Relaxed structures from a DFT study of vanadium (V, which isn't a vacancy) on Si's site next to interstitial H in SiC (P63mc)

They can include metastable forms and reference structures, such as a clean host or a free molecule. Learned potentials proposed many of the starting structures, and made any amorphous part.

A periodic cell (C200HSi199V, charge +1, net moment 1 μB), relaxed in DD-r2SCAN (15.1% exact exchange):
401
Lattice="15.3472 0 0 -7.6736 13.2911 0 0 0 20.0951" pbc="T T T"
Si -0.001 0.001 0.001
Si 3.07 0.001 0.002
Si -1.535 2.658 0.001
Si 1.534 2.659 0.002
Si 4.604 2.658 0.002
Si 7.675 2.659 -0.002
Si -3.071 5.317 -0.001
Si 0.001 5.317 0.002
Si 3.069 5.317 0.002
Si 6.14 5.317 0
Si 9.208 5.317 -0.002
Si -4.605 7.975 -0.002
Si 4.605 7.976 -0.002
Si 7.674 7.975 -0.002
Si -6.139 10.632 -0.001
Si -3.069 10.632 -0.002
C -0.001 0.002 1.889
C 3.069 0.002 1.89
C 6.14 -0.001 1.881
C 9.208 0 1.881
C 12.276 -0.001 1.88
C -1.534 2.657 1.889
C 1.534 2.658 1.89
C 4.602 2.657 1.89
C 7.674 2.659 1.882
C 10.742 2.659 1.881
C -3.071 5.317 1.883
C 0.001 5.316 1.89
C 3.067 5.316 1.89
C 6.139 5.317 1.884
C 9.208 5.317 1.883
C -4.605 7.975 1.883
C -1.536 7.976 1.882
C 1.534 7.977 1.88
C 4.604 7.976 1.882
C 7.673 7.975 1.883
C -6.14 10.632 1.883
C -3.07 10.632 1.882
C 0 10.633 1.881
C 3.069 10.633 1.881
C 6.138 10.632 1.881
Si 0.002 1.774 2.515
Si 3.066 1.774 2.516
Si 6.142 1.77 2.506
Si 9.208 1.772 2.508
Si 12.273 1.77 2.505
Si -1.538 4.432 2.508
Si 1.534 4.427 2.516
Si 4.606 4.432 2.509
Si 7.674 4.431 2.51
Si 10.741 4.431 2.51
Si -3.07 7.089 2.509
Si 0 7.094 2.505
Si 3.069 7.093 2.506
Si 6.139 7.089 2.51
Si 9.208 7.089 2.511
Si -4.604 9.746 2.51
Si -1.534 9.747 2.508
Si 1.534 9.749 2.508
Si 4.603 9.747 2.508
Si 7.672 9.746 2.51
Si -6.14 12.402 2.508
Si -3.066 12.403 2.505
Si 0.001 12.405 2.508
Si 3.068 12.404 2.508
Si 6.134 12.403 2.505
C 0.002 1.774 4.424
C 3.063 1.774 4.425
C 6.143 1.769 4.394
C 9.207 1.771 4.399
C 12.271 1.769 4.394
C -1.538 4.432 4.399
C 1.533 4.425 4.425
C 4.605 4.432 4.399
C 7.673 4.43 4.402
C 10.741 4.43 4.401
C -3.07 7.089 4.401
C 0 7.096 4.393
C 3.068 7.095 4.394
C 6.138 7.089 4.402
C 9.207 7.089 4.402
C -4.604 9.747 4.401
C -1.534 9.748 4.399
C 1.534 9.749 4.399
C 4.602 9.747 4.398
C 7.672 9.746 4.401
C -6.14 12.402 4.4
C -3.064 12.402 4.395
C 0.001 12.404 4.399
C 3.067 12.404 4.399
C 6.132 12.402 4.395
Si 9.207 -0.001 5.019
Si 1.532 2.658 5.043
Si 4.618 2.658 5.008
Si 7.675 2.658 5.019
Si 10.738 2.658 5.018
Si 13.796 2.658 5.005
Si -0.008 5.331 5.004
Si 3.075 5.33 5.008
Si 6.141 5.318 5.021
Si 9.207 5.317 5.022
Si 12.273 5.319 5.02
Si -1.537 7.978 5.018
Si 1.534 7.98 5.017
Si 4.604 7.977 5.018
Si 7.673 7.974 5.022
Si 10.742 7.974 5.022
Si -3.068 10.63 5.018
Si 0 10.633 5.02
Si 3.068 10.633 5.019
Si 6.135 10.629 5.018
Si 9.207 10.628 5.02
Si -4.596 13.278 5.004
Si -1.531 13.289 5.017
Si 4.598 13.289 5.017
Si 7.664 13.278 5.004
C 4.628 2.651 6.885
C 7.677 2.656 6.904
C 10.735 2.656 6.903
C 13.783 2.652 6.885
C -0.009 5.347 6.882
C 3.075 5.343 6.883
C 6.139 5.317 6.908
C 9.207 5.316 6.907
C 12.275 5.318 6.908
C -4.605 7.975 6.907
C -1.537 7.981 6.903
C 1.533 7.979 6.903
C 4.603 7.98 6.903
C 7.672 7.974 6.907
C -3.065 10.629 6.903
C 0 10.634 6.905
C 3.067 10.634 6.905
C 6.132 10.628 6.902
C 9.208 10.63 6.908
C -4.583 13.27 6.885
C -1.533 13.289 6.904
C 1.533 13.29 6.905
C 4.6 13.289 6.903
C 7.652 13.269 6.887
C 1.534 2.661 7.047
Si 1.536 0.765 7.478
Si 4.615 0.884 7.53
Si 7.676 0.885 7.535
Si 10.737 0.885 7.534
Si 13.8 0.881 7.529
Si 6.155 3.545 7.537
Si 9.205 3.544 7.535
Si 12.253 3.547 7.535
Si -0.108 3.61 7.489
Si 3.169 3.604 7.506
Si -1.548 6.221 7.536
Si 1.536 6.213 7.529
Si 4.612 6.217 7.536
Si 7.674 6.203 7.537
Si 10.738 6.204 7.537
Si -3.071 8.86 7.535
Si -0.001 8.865 7.535
Si 3.069 8.864 7.534
Si 6.137 8.859 7.535
Si 9.207 8.856 7.537
Si -4.595 11.498 7.536
Si -1.532 11.517 7.535
Si 1.534 11.519 7.535
Si 4.6 11.516 7.534
Si 7.663 11.495 7.535
V 1.481 2.604 9.246
C 1.533 0.725 9.376
C 4.607 0.886 9.421
C 7.675 0.885 9.425
C 10.739 0.885 9.424
C 13.808 0.885 9.419
C 6.152 3.542 9.427
C 9.204 3.545 9.425
C 12.252 3.544 9.424
C -0.136 3.624 9.366
C 3.176 3.608 9.359
C -1.544 6.22 9.426
C 1.534 6.205 9.42
C 4.608 6.216 9.427
C 7.673 6.202 9.427
C 10.74 6.203 9.426
C -3.071 8.86 9.425
C -0.001 8.863 9.425
C 3.069 8.863 9.425
C 6.137 8.857 9.425
C 9.207 8.858 9.426
C -4.593 11.501 9.427
C -1.534 11.518 9.425
C 1.534 11.519 9.425
C 4.601 11.517 9.424
C 7.66 11.496 9.424
Si 10.729 2.656 10.05
Si 6.14 5.318 10.049
Si 9.206 5.316 10.049
Si 12.272 5.32 10.048
Si 1.534 7.982 10.047
Si 7.672 7.973 10.049
Si 10.742 7.974 10.049
Si 0.001 10.634 10.048
Si 3.066 10.633 10.048
Si 6.128 10.621 10.05
Si 9.208 10.625 10.049
Si -1.527 13.288 10.048
Si 1.533 13.289 10.048
Si 4.593 13.286 10.046
Si 4.62 2.657 10.052
Si 7.679 2.656 10.05
Si 13.774 2.654 10.051
Si -0.007 5.35 10.054
Si 3.074 5.333 10.051
Si -1.538 7.985 10.051
Si 4.604 7.981 10.05
Si -3.061 10.623 10.051
Si -4.571 13.263 10.056
Si 7.64 13.256 10.052
H 1.82 2.813 11.037
C 3.071 0.001 11.934
C 6.139 0 11.931
C 9.208 0 11.931
C 12.277 0 11.929
C -1.536 2.66 11.926
C 4.603 2.657 11.935
C 7.675 2.658 11.933
C 10.741 2.658 11.932
C -3.07 5.317 11.931
C 0.002 5.317 11.934
C 3.068 5.316 11.935
C 6.137 5.316 11.932
C 9.208 5.316 11.932
C -4.605 7.974 11.931
C -1.535 7.977 11.933
C 1.534 7.975 11.931
C 4.604 7.976 11.933
C 7.673 7.974 11.932
C -6.139 10.633 11.931
C -3.068 10.631 11.933
C 0 10.633 11.932
C 3.069 10.633 11.931
C 6.137 10.631 11.932
C -7.673 13.288 11.926
C 1.553 2.667 12.08
Si -0.017 1.763 12.559
Si 3.103 1.755 12.61
Si 6.144 1.772 12.564
Si 9.208 1.771 12.564
Si 12.272 1.771 12.561
Si -1.537 4.434 12.563
Si 4.605 4.432 12.567
Si 7.674 4.431 12.562
Si 10.742 4.431 12.562
Si 1.536 4.467 12.608
Si -3.07 7.09 12.562
Si -0.002 7.095 12.564
Si 3.071 7.094 12.563
Si 6.139 7.089 12.562
Si 9.208 7.088 12.561
Si -4.604 9.745 12.562
Si -1.533 9.747 12.565
Si 1.535 9.748 12.562
Si 4.602 9.747 12.564
Si 7.673 9.745 12.562
Si -6.137 12.401 12.564
Si -3.064 12.399 12.565
Si 0.001 12.404 12.562
Si 3.068 12.404 12.561
Si 6.134 12.401 12.562
C 0.003 1.774 14.448
C 12.28 1.773 14.449
C 3.071 12.406 14.45
C 6.141 12.406 14.449
C 3.081 1.766 14.48
C 6.141 1.773 14.453
C 9.21 1.772 14.452
C -1.533 4.432 14.452
C 1.535 4.443 14.479
C 4.603 4.43 14.456
C 7.674 4.431 14.451
C 10.744 4.431 14.45
C -3.069 7.089 14.451
C 0 7.09 14.453
C 3.071 7.09 14.453
C 6.139 7.089 14.451
C 9.208 7.089 14.45
C -4.604 9.747 14.451
C -1.534 9.747 14.452
C 1.535 9.747 14.451
C 4.605 9.748 14.452
C 7.674 9.747 14.45
C -6.137 12.406 14.452
C -3.068 12.404 14.453
C 0.001 12.405 14.451
Si 0.002 0 15.074
Si 6.141 0 15.074
Si 9.209 0 15.073
Si 12.278 0.001 15.072
Si -1.534 2.66 15.074
Si 1.538 2.66 15.083
Si 4.613 2.66 15.086
Si 7.676 2.659 15.074
Si 10.744 2.659 15.072
Si -3.07 5.317 15.073
Si -0.004 5.323 15.085
Si 3.074 5.323 15.086
Si 6.14 5.317 15.075
Si 9.209 5.317 15.072
Si -4.605 7.974 15.072
Si -1.536 7.976 15.074
Si 1.535 7.977 15.074
Si 4.606 7.976 15.074
Si 7.674 7.975 15.072
Si -6.138 10.632 15.073
Si -3.069 10.631 15.074
Si 0.001 10.633 15.073
Si 3.07 10.634 15.072
Si 6.14 10.633 15.073
Si -4.601 13.284 15.086
C 0.001 0.001 16.956
C 6.139 0 16.957
C 9.209 0 16.955
C 12.279 0.001 16.955
C -1.533 2.659 16.956
C 1.535 2.659 16.963
C 4.607 2.66 16.965
C 7.674 2.659 16.957
C 10.744 2.659 16.955
C -3.069 5.317 16.957
C -0.002 5.319 16.964
C 3.072 5.319 16.965
C 6.14 5.317 16.958
C 9.209 5.317 16.955
C -4.604 7.975 16.955
C -1.535 7.975 16.957
C 1.535 7.975 16.957
C 4.605 7.975 16.957
C 7.674 7.975 16.955
C -6.138 10.633 16.957
C -3.07 10.633 16.957
C 0 10.633 16.955
C 3.07 10.634 16.955
C 6.14 10.634 16.955
C -4.604 13.288 16.965
Si 1.535 0.886 17.589
Si 4.606 0.886 17.589
Si 7.675 0.887 17.584
Si 10.743 0.887 17.583
Si 13.813 0.887 17.584
Si 0 3.545 17.589
Si 3.071 3.546 17.59
Si 6.141 3.546 17.589
Si 9.209 3.545 17.584
Si 12.278 3.545 17.585
Si -1.536 6.204 17.588
Si 1.535 6.204 17.588
Si 4.606 6.204 17.589
Si 7.675 6.203 17.584
Si 10.743 6.203 17.584
Si -3.07 8.861 17.584
Si 0 8.862 17.584
Si 3.07 8.862 17.584
Si 6.14 8.862 17.584
Si 9.208 8.861 17.584
Si -4.604 11.517 17.589
Si -1.534 11.519 17.584
Si 1.535 11.519 17.583
Si 4.604 11.519 17.583
Si 7.674 11.519 17.585
C 1.535 0.887 19.479
C 4.604 0.886 19.478
C 7.674 0.887 19.473
C 10.743 0.887 19.472
C 13.813 0.887 19.475
C 0 3.544 19.479
C 3.069 3.544 19.48
C 6.139 3.545 19.478
C 9.209 3.545 19.473
C 12.279 3.544 19.475
C -1.535 6.203 19.478
C 1.535 6.203 19.478
C 4.604 6.203 19.478
C 7.674 6.203 19.474
C 10.743 6.203 19.474
C -3.07 8.861 19.473
C -0.001 8.861 19.473
C 3.07 8.861 19.473
C 6.139 8.861 19.473
C 9.208 8.861 19.474
C -4.604 11.519 19.478
C -1.535 11.519 19.473
C 1.535 11.519 19.473
C 4.604 11.519 19.472
C 7.674 11.52 19.475
Si 6.14 -0.001 20.092
Si 9.208 0 20.092
Si 12.277 0 20.091
Si 10.742 2.659 20.092
Si -1.536 7.976 20.093
Si 1.535 7.977 20.092
Si 0 10.633 20.092
Si 3.069 10.633 20.092
Si 6.139 10.633 20.092

A periodic cell (C200HSi199V, net moment 2 μB), relaxed in DD-r2SCAN (15.1% exact exchange):
401
Lattice="15.3472 0 0 -7.6736 13.2911 0 0 0 20.0951" pbc="T T T"
Si 0 0.002 0.001
Si 3.07 0.001 0.003
Si 6.14 0 -0.001
Si -1.534 2.658 0.001
Si 1.535 2.658 0.003
Si 4.604 2.658 0.004
Si 7.675 2.659 0
Si -3.07 5.317 -0.001
Si 0.001 5.317 0.003
Si 3.069 5.317 0.004
Si 6.14 5.317 0.002
Si 9.209 5.317 0
Si -4.605 7.975 0
Si -1.536 7.976 0
Si 1.535 7.976 -0.001
Si 4.605 7.976 0
Si 7.674 7.975 0
Si -6.139 10.633 -0.001
Si -3.069 10.632 0
Si 0 10.633 -0.001
C -0.002 0.001 1.886
C 3.069 0.002 1.888
C 6.14 -0.001 1.881
C 9.207 0 1.881
C 12.275 -0.001 1.878
C -1.535 2.657 1.886
C 1.533 2.658 1.888
C 4.601 2.657 1.889
C 7.673 2.658 1.882
C 10.741 2.659 1.88
C 0.001 5.315 1.888
C 3.067 5.315 1.889
C 6.138 5.317 1.885
C 9.207 5.316 1.884
C 12.276 5.316 1.882
C -4.605 7.974 1.883
C -1.536 7.975 1.882
C 1.534 7.976 1.881
C 4.604 7.975 1.882
C 7.673 7.974 1.884
C -3.07 10.632 1.882
C -0.001 10.633 1.882
C 3.068 10.633 1.881
C 6.138 10.632 1.88
C 9.207 10.632 1.882
Si 0.002 1.774 2.519
Si 3.064 1.774 2.521
Si 6.14 1.77 2.51
Si 9.207 1.771 2.509
Si 12.274 1.77 2.506
Si -1.538 4.431 2.511
Si 1.533 4.425 2.521
Si 4.604 4.431 2.514
Si 7.673 4.43 2.513
Si 10.742 4.43 2.511
Si -3.071 7.088 2.511
Si -0.001 7.091 2.508
Si 3.068 7.091 2.51
Si 6.138 7.089 2.513
Si 9.207 7.088 2.512
Si -4.605 9.746 2.511
Si -1.535 9.747 2.51
Si 1.534 9.747 2.51
Si 4.603 9.747 2.509
Si 7.672 9.746 2.511
Si -6.14 12.403 2.511
Si -3.068 12.403 2.508
Si 0 12.404 2.51
Si 3.068 12.404 2.509
Si 6.135 12.403 2.506
C 0 1.773 4.416
C 3.061 1.774 4.42
C 6.14 1.769 4.396
C 9.205 1.77 4.398
C 12.269 1.768 4.392
C -1.539 4.431 4.398
C 1.532 4.423 4.42
C 4.603 4.43 4.401
C 7.672 4.429 4.403
C 10.741 4.429 4.401
C -3.071 7.088 4.401
C -0.002 7.094 4.394
C 3.067 7.092 4.396
C 6.137 7.088 4.403
C 9.206 7.088 4.402
C -4.606 9.746 4.401
C -1.535 9.747 4.399
C 1.533 9.747 4.4
C 4.601 9.746 4.398
C 7.671 9.746 4.401
C -6.141 12.402 4.398
C -3.066 12.402 4.394
C -0.001 12.404 4.4
C 3.066 12.403 4.398
C 6.13 12.401 4.392
Si 4.61 2.656 5.017
Si 7.672 2.656 5.021
Si 10.738 2.656 5.019
Si 13.798 2.655 5.011
Si -0.006 5.326 5.013
Si 3.07 5.323 5.017
Si 6.137 5.316 5.025
Si 9.206 5.315 5.024
Si 12.275 5.316 5.023
Si -1.537 7.976 5.02
Si 1.532 7.976 5.02
Si 4.601 7.975 5.021
Si 7.671 7.974 5.024
Si 10.741 7.974 5.023
Si -3.069 10.631 5.02
Si -0.001 10.632 5.022
Si 3.067 10.632 5.021
Si 6.134 10.63 5.019
Si 9.206 10.631 5.023
Si -4.6 13.282 5.013
Si -1.535 13.289 5.02
Si 1.532 13.29 5.021
Si 4.599 13.288 5.018
Si 7.663 13.281 5.011
Si 1.529 2.655 5.065
C 4.619 2.651 6.89
C 7.674 2.655 6.904
C 10.733 2.655 6.901
C 13.784 2.65 6.881
C -0.009 5.339 6.883
C 3.07 5.333 6.89
C 6.136 5.315 6.91
C 9.205 5.315 6.908
C 12.274 5.317 6.908
C -1.538 7.979 6.904
C 1.532 7.976 6.905
C 4.601 7.977 6.904
C 7.671 7.973 6.908
C 10.741 7.974 6.907
C -3.067 10.628 6.904
C -0.001 10.632 6.905
C 3.066 10.632 6.905
C 6.131 10.626 6.901
C 9.206 10.63 6.908
C -4.589 13.272 6.883
C -1.535 13.288 6.905
C 1.532 13.289 6.905
C 4.598 13.288 6.902
C 7.652 13.271 6.881
C 1.525 2.653 7.016
Si 1.531 0.793 7.515
Si 4.603 0.883 7.531
Si 7.672 0.884 7.535
Si 10.738 0.884 7.533
Si 13.806 0.883 7.526
Si 6.145 3.541 7.538
Si 9.204 3.542 7.535
Si 12.26 3.542 7.534
Si -0.083 3.588 7.515
Si 3.129 3.579 7.527
Si -1.542 6.213 7.537
Si 1.531 6.204 7.531
Si 4.604 6.21 7.538
Si 7.671 6.202 7.537
Si 10.739 6.202 7.537
Si -3.071 8.86 7.535
Si -0.002 8.862 7.535
Si 3.067 8.861 7.535
Si 6.134 8.858 7.535
Si 9.206 8.858 7.537
Si -4.599 11.508 7.537
Si -1.535 11.517 7.535
Si 1.532 11.518 7.534
Si 4.6 11.516 7.533
Si 7.662 11.505 7.534
C 1.529 0.671 9.35
C 4.601 0.884 9.424
C 7.673 0.884 9.426
C 10.738 0.884 9.424
C 13.811 0.885 9.418
C 6.163 3.541 9.429
C 9.203 3.544 9.425
C 12.236 3.543 9.423
C -0.189 3.648 9.35
C 3.214 3.628 9.37
C -1.551 6.231 9.428
C 1.531 6.201 9.424
C 4.613 6.225 9.429
C 7.673 6.202 9.427
C 10.737 6.204 9.426
C -3.072 8.86 9.425
C -0.002 8.863 9.426
C 3.067 8.862 9.426
C 6.136 8.856 9.425
C 9.206 8.856 9.426
C -4.588 11.491 9.428
C -1.534 11.517 9.426
C 1.533 11.518 9.425
C 4.6 11.516 9.424
C 7.652 11.484 9.423
V 1.491 2.634 9.514
Si 4.627 2.662 10.048
Si 7.681 2.656 10.049
Si 10.726 2.656 10.046
Si 13.774 2.669 10.037
Si -0.023 5.335 10.048
Si 3.084 5.335 10.048
Si 6.139 5.317 10.047
Si 9.206 5.316 10.046
Si 12.271 5.319 10.043
Si -1.541 7.986 10.049
Si 1.532 7.975 10.046
Si 4.606 7.982 10.049
Si 7.671 7.973 10.046
Si 10.741 7.974 10.046
Si -3.064 10.622 10.049
Si 0 10.633 10.047
Si 3.066 10.633 10.046
Si 6.129 10.62 10.046
Si 9.207 10.627 10.043
Si -4.6 13.262 10.048
Si -1.535 13.289 10.046
Si 1.533 13.289 10.046
Si 4.601 13.29 10.041
Si 7.663 13.253 10.037
H 2.075 2.97 11.116
C 3.073 0 11.939
C 6.14 0 11.933
C 9.209 0 11.931
C 12.279 0.001 11.928
C -1.536 2.663 11.922
C 4.608 2.656 11.94
C 7.678 2.657 11.934
C 10.742 2.657 11.932
C -3.069 5.317 11.93
C 0.002 5.32 11.939
C 3.069 5.321 11.94
C 6.138 5.316 11.933
C 9.208 5.316 11.931
C -4.604 7.975 11.931
C -1.535 7.979 11.934
C 1.535 7.976 11.933
C 4.605 7.979 11.934
C 7.673 7.975 11.931
C -6.139 10.633 11.93
C -3.066 10.631 11.934
C 0.001 10.634 11.932
C 3.07 10.634 11.932
C 6.137 10.633 11.932
C -7.671 13.288 11.922
C 1.578 2.684 12.054
Si -0.004 1.77 12.522
Si 3.11 1.749 12.618
Si 6.146 1.772 12.563
Si 9.211 1.771 12.563
Si 12.278 1.772 12.557
Si -1.534 4.434 12.559
Si 4.605 4.431 12.567
Si 7.674 4.43 12.561
Si 10.743 4.431 12.559
Si 1.535 4.477 12.618
Si -3.069 7.09 12.559
Si -0.002 7.095 12.563
Si 3.073 7.096 12.563
Si 6.139 7.09 12.561
Si 9.208 7.089 12.559
Si -4.603 9.747 12.559
Si -1.533 9.748 12.564
Si 1.535 9.749 12.56
Si 4.604 9.75 12.563
Si 7.674 9.747 12.559
Si -6.136 12.404 12.559
Si -3.065 12.4 12.563
Si 0.002 12.405 12.56
Si 3.071 12.406 12.558
Si 6.139 12.406 12.557
C 0.013 1.78 14.427
C 12.283 1.774 14.447
C 10.745 4.432 14.45
C 9.209 7.089 14.45
C 7.675 9.748 14.45
C 3.072 12.407 14.449
C 6.143 12.409 14.447
C 3.086 1.765 14.486
C 6.144 1.773 14.455
C 9.212 1.773 14.452
C -1.532 4.434 14.451
C 1.537 4.449 14.486
C 4.605 4.431 14.459
C 7.675 4.431 14.452
C -3.068 7.09 14.45
C 0 7.093 14.454
C 3.072 7.094 14.455
C 6.14 7.09 14.452
C -4.603 9.748 14.45
C -1.533 9.748 14.453
C 1.536 9.749 14.451
C 4.606 9.75 14.452
C -6.134 12.406 14.451
C -3.066 12.404 14.454
C 0.002 12.406 14.451
Si 0.006 0.006 15.064
Si 6.142 0 15.074
Si 9.211 0.001 15.071
Si 12.281 0.002 15.069
Si -1.527 2.661 15.064
Si 1.541 2.662 15.078
Si 4.616 2.66 15.088
Si 7.678 2.659 15.073
Si 10.747 2.66 15.07
Si -3.069 5.318 15.071
Si -0.004 5.326 15.086
Si 3.077 5.326 15.088
Si 6.141 5.318 15.074
Si 9.21 5.318 15.071
Si -4.604 7.975 15.071
Si -1.535 7.977 15.073
Si 1.536 7.978 15.074
Si 4.607 7.979 15.073
Si 7.675 7.976 15.071
Si -6.137 10.633 15.071
Si -3.068 10.632 15.073
Si 0.002 10.634 15.072
Si 3.071 10.635 15.071
Si 6.142 10.636 15.07
Si -4.599 13.283 15.086
C 0.003 0.004 16.95
C 6.14 0.001 16.958
C 9.21 0.001 16.955
C 12.28 0.002 16.953
C -1.53 2.659 16.95
C 1.537 2.66 16.96
C 4.609 2.66 16.967
C 7.676 2.66 16.957
C 10.746 2.659 16.954
C -3.068 5.318 16.956
C -0.002 5.32 16.966
C 3.074 5.32 16.967
C 6.141 5.318 16.959
C 9.21 5.318 16.955
C -4.604 7.975 16.955
C -1.535 7.976 16.957
C 1.536 7.976 16.958
C 4.606 7.976 16.957
C 7.675 7.976 16.955
C -6.138 10.634 16.956
C -3.069 10.633 16.957
C 0.001 10.634 16.956
C 3.071 10.634 16.955
C 6.141 10.635 16.954
C -4.602 13.288 16.966
Si 1.536 0.887 17.587
Si 4.607 0.886 17.589
Si 7.676 0.887 17.584
Si 10.745 0.887 17.582
Si 13.815 0.888 17.581
Si 0.001 3.546 17.587
Si 3.072 3.546 17.59
Si 6.143 3.547 17.59
Si 9.211 3.546 17.583
Si 12.281 3.545 17.582
Si -1.536 6.205 17.589
Si 1.536 6.205 17.589
Si 4.608 6.205 17.59
Si 7.676 6.204 17.585
Si 10.744 6.203 17.584
Si -3.069 8.861 17.585
Si 0 8.862 17.585
Si 3.071 8.863 17.584
Si 6.141 8.863 17.583
Si 9.209 8.861 17.584
Si -4.603 11.517 17.589
Si -1.534 11.519 17.585
Si 1.536 11.52 17.583
Si 4.606 11.52 17.582
Si 7.675 11.522 17.582
C 1.535 0.887 19.477
C 4.605 0.886 19.478
C 7.674 0.887 19.473
C 10.743 0.887 19.471
C 13.813 0.887 19.472
C 0.001 3.545 19.477
C 3.069 3.545 19.479
C 6.14 3.545 19.479
C 9.209 3.545 19.473
C 12.28 3.544 19.473
C -1.535 6.203 19.478
C 1.535 6.203 19.478
C 4.605 6.203 19.479
C 7.674 6.203 19.474
C 10.743 6.203 19.473
C -3.07 8.861 19.474
C 0 8.861 19.474
C 3.07 8.861 19.473
C 6.14 8.861 19.473
C 9.208 8.861 19.474
C -4.604 11.519 19.478
C -1.535 11.519 19.474
C 1.535 11.519 19.473
C 4.604 11.519 19.471
C 7.674 11.521 19.473
Si 9.209 0 20.093
Si 12.277 0 20.091
Si 10.743 2.659 20.092
Si 3.07 10.634 20.093
Si 6.139 10.633 20.092
